DFT results

PdRu5Ta6 (space group Immm) was studied in DFT (r2SCAN), where its average Bader charge of Ta equals 1.16 e, its average Bader charge of Ru equals -1.18 e and its average Bader charge of Pd equals -1.03 e.
Ag5BiS4 (space group Pmmn) was studied in DFT (r2SCAN), where its shortest Ag–S distance equals 2.52 Å and its shortest Bi–S distance equals 2.59 Å.
Within r2SCAN+rVV10, CuNi2Te3 (space group P21/m) is found to have a C_abs/V of a small sphere in water (400–700 nm) of 25 μm²/μm³ and a C_abs/V of a small sphere in water (700–1350 nm) of 6.3 μm²/μm³.
Within DFT (r2SCAN), Cu3SiZn (space group R-3m) is found to have an unscreened plasma energy of the conduction electrons of 4.68 eV, a smallest principal Drude plasma energy ħω_p of 4.36 eV, a lowest plasmon energy of 14.66 eV, a plasmonic figure of merit −ε′/ε″ at 633 nm of 0.88, an α_s (opaque sample) of 30 % and a luminous transmittance T_lum for a 10 nm thin film of 22 %.
RbKCo2Cl8 (space group P-1) was studied in r2SCAN+U+rVV10, where its m_h at 12° to [001] equals 3.0 m₀ and its hole mass m_h at 11° off the b-axis equals 12 m₀.
Within DFT (r2SCAN), La2ScZn (space group Imm2) is found to have a d ln M/d ln V of 4.37 and a bulk modulus (K) of 39.2 GPa.
Cu2AlBSe4 (space group I-4) was studied in r2SCAN+SOC, where its valence-band split-off energy equals 0.14 eV, its spin splitting of the valence band equals 18 meV, its coefficient α of the SOC-induced valence-band spin splitting equals 0.29 eV Å and its CB spin splitting equals 0.00 meV.
GeS4Sr3 (space group Pmn21) was studied in r2SCAN+rVV10, where its b-axis hole effective mass equals 0.49 m₀, its c-axis hole mass m_h,c equals 0.50 m₀ and its effective mass of holes in the a direction equals 2.7 m₀.
C14H24Cu2O18 (space group P-1) was studied in r2SCAN+rVV10, where its ⟨V_Bader⟩(Cu) equals 10.6 Å^3, its ⟨V_Bader⟩(H) equals 2.4 Å^3, its ⟨V_Bader⟩(C) equals 8.3 Å^3 and its ⟨V_Bader⟩(O) equals 16.6 Å^3.
As2LiNa2 (space group C2/m) was studied in DFT (r2SCAN), where its unscreened plasma energy of the conduction electrons equals 2.93 eV, its smallest principal Drude plasma energy ħω_p equals 2.05 eV, its lowest plasmon energy equals 1.71 eV, its optical transparency window width ΔE above the plasmon equals 0.41 eV, its α_s (opaque sample) equals 67 % and its luminous transmittance T_lum for a 10 nm thin film equals 66 %.
Within DFT (r2SCAN), AlIr2Mn (space group P4/mmm) is found to have a formation energy of -0.74 eV/atom.
AsN2U2 (space group P-3m1) was studied in DFT (r2SCAN), where its magnetic moment per atom equals 0.60 Bohr magnetons per atom.
Within DFT (r2SCAN), CsNaThF6 (space group P-3) is found to have an electron density-of-states effective mass of 8.6 m₀, an effective density of states in the conduction band at room temperature of 6.3e+20 cm⁻³, a CB1–CB2 separation of 0.11 eV, a hole mass of 21 m₀, a valence-band density-of-states effective mass of 26 m₀ and an effective valence band density of states (300 K) of 3.2e+21 cm⁻³.
AmFe2O9Ra3 (space group P-3m1) was studied in r2SCAN+U shifted to the HSE06 gap, where its theoretical absorption onset relative to the band gap equals 0.00 eV, its absorption threshold for vertical transitions at α = 10 μm⁻¹ equals 1.89 eV, its direct contribution to the absorption coefficient at 589 nm equals 1.5 per μm and its theoretical maximum power conversion efficiency of a 0.5 μm thick solar cell from direct absorption equals 23.9 %.
Co6Hf2Ta5 (space group R-3m) was studied in DFT (r2SCAN), where its PDOS(E_F) of hafnium 5d orbitals per eV per atom of Hf equals 0.74, its PDOS(E_F) of tantalum 5d orbitals per eV per atom of Ta equals 0.78 and its PDOS(E_F) of cobalt 3d orbitals per eV per atom of Co equals 0.78.
Within DFT (r2SCAN), RbCdHfF7 (space group Cmcm) is found to have an effective mass of holes in the a direction of 14 m₀ and a b-axis hole effective mass of 14 m₀.
Cu3Er2KSe5 (space group Cmcm) was studied in DFT (r2SCAN), where its bulk modulus B equals 52 GPa.
Within DFT (r2SCAN), Nb3VMn2 (space group P4/mmm) is found to have a R at λ = 450 nm of 58 %, a R at λ = 550 nm of 59 %, a R at λ = 633 nm of 60 % and a R at λ = 650 nm of 60 %.
Within r2SCAN shifted to the HSE06 gap, O6Sr3U (space group P21/c) is found to have a n (λ = 589 nm, E at 19° to c) of 1.92, an index of refraction along b at a wavelength of 589 nm of 1.93 and a n(589 nm) at 16° from the a axis of 1.94.
Within DFT (r2SCAN), Au5GaSb (space group P4/mmm) is found to have an elastic constant C11 of 125 GPa, an elastic constant C12 of 93.9 GPa, an elastic constant C13 of 102 GPa, an elastic constant C33 of 140 GPa, an elastic constant C44 of 25.7 GPa and an elastic constant C66 of 16.0 GPa.
Within r2SCAN+rVV10, LiBrO4·3H2O (space group P63mc) is found to have an average Bader charge of Li of 0.91 e, an average Bader charge of H of 0.62 e, an average Bader charge of Br of 2.80 e and an average Bader charge of O of -1.06 e.
Li2PbPuSe4 (space group P2/m) was studied in r2SCAN shifted to the HSE06 gap, where its n(589 nm) at 28° from the a axis equals 2.72, its n (λ = 589 nm, E at 48° to c) equals 2.90 and its index of refraction along b at a wavelength of 589 nm equals 3.05.
Within DFT (r2SCAN), Cu2O5Sr3 (space group Immm) is found to have a b-axis hole effective mass of 0.37 m₀, a c-axis hole mass m_h,c of 5.5 m₀ and an effective mass of holes in the a direction of 35 m₀.
Within DFT (r2SCAN), BaHN (space group Cmcm) is found to have a r²SCAN bandgap excluding SOC of 1.68 eV.
Within r2SCAN+U+rVV10 shifted to the HSE06 gap, Cl8Fe2MnTl (space group P1) is found to have a theoretical absorption onset relative to the band gap of 0.20 eV, an absorption threshold for vertical transitions at α = 10 μm⁻¹ of 2.75 eV, a direct contribution to the absorption coefficient at 589 nm of 0.00 per μm and a theoretical maximum power conversion efficiency of a 0.5 μm thick solar cell from direct absorption of 16.0 %.
Within DFT (r2SCAN), CoScSi2Zr (space group C2/m) is found to have a site-resolved magnetic moment (Zr) of -0.03 μ_B and a site-resolved magnetic moment (Co) of 0.63 μ_B.
Hf2InPt9 (space group P4/mmm) was studied in DFT (r2SCAN), where its average Bader charge of Hf equals 2.00 e, its average Bader charge of Pt equals -0.57 e and its average Bader charge of In equals 1.10 e.
Within DFT (r2SCAN), tetragonal Na3O4P is found to have a n(P 3p) per atom summed over filled states of 1.1, a P 3p-band center vs. VBM (occupied states) of -4.44 eV, a n(O 2p) per atom summed over filled states of 5.2 and an O 2p-band center vs. VBM (occupied states) of -2.10 eV.
ZrPdPtZn (space group F-43m) was studied in DFT (r2SCAN), where its n(Zr 4d) per atom summed over filled states equals 3.0, its DOS-weighted average of E − E_F over occupied Zr 4d states equals -3.19 eV, its n(Pd 4d) per atom summed over filled states equals 9.3, its DOS-weighted average of E − E_F over occupied Pd 4d states equals -3.57 eV, its n(Pt 5d) per atom summed over filled states equals 9.0 and its DOS-weighted average of E − E_F over occupied Pt 5d states equals -3.84 eV.
AlHf2 (space group I4/mcm) was studied in DFT (r2SCAN), where its ⟨ε_2^inter⟩ (800–2500 nm) equals 28.
Within DFT (r2SCAN), Cr2LiO8Pa (space group I-4m2) is found to have a m_h* (ab plane) of 7.3 m₀ and a c-axis hole mass m_h,c of 16 m₀.
Ca3Pd5Ga2 (space group P4/mbm) was studied in DFT (r2SCAN), where its R at λ = 450 nm equals 50 %, its R at λ = 550 nm equals 68 %, its R at λ = 633 nm equals 68 % and its R at λ = 650 nm equals 68 %.